Simulation summary

C substituting for O, with H added, near the a-SiO2/a-InGaZnO4 interface (a-SiO2 side of interface 1, d = 1.2 Å) was studied in r2SCAN (remark: one site in one model; one charge is only metastable; the passivant doesn't stay bonded at the defect; the defect moves or rebonds away from this site; includes a wider rearrangement of the stack; an unsure charge correction; the same calculation in HSE06 missed its lab check), where its +5/+4 trap level above the valence band edge of amorphous InGaZnO4 equals 1.73 eV.